{"compound": "Mg4BiSbN6", "space_group": "Cm, #8", "method": "AM05", "ΔEf [eV atom⁻¹]": -0.30}